Simulation summary

compound	space group	functional	remark	mixing enthalpy with respect to C2/m Ba2Hf3O8 and C2/m Ba2Zr3O8 [meV per atom]
Ba2HfZr2O8	C2/m	HSE	doubtful: it includes the strain energy of another functional's geometry	-3.356
Ba2Hf2O8Zr	C2/m	r2SCAN+rVV10	doubtful: it includes the strain energy of another functional's geometry	4.709